DFT (r2SCAN) gives Li3TaO4 (space group C2/m) (-2% biaxial strain in the (001) plane) an E_strained − E_unstrained of 5.680 meV atom⁻¹ and a mean in-plane stress (negative in compression) of -5.120 GPa.

PET-OMat-S (machine-learned potential) gives VTaCN (space group P31m) a formation enthalpy of -0.62 eV per atom.

hybrid DFT (HSE06) gives Mg3CdO4 (space group P4/nmm) (lattice parameters set to Mg3ZnO4 values) a calculated lowest direct band-gap energy E_dir of 5.138 eV.

DFT (PBEsol) gives In6N3S2O (space group C2/m) a density of states within about 0.4 eV of the Fermi energy of 0.253 states/eV per atom.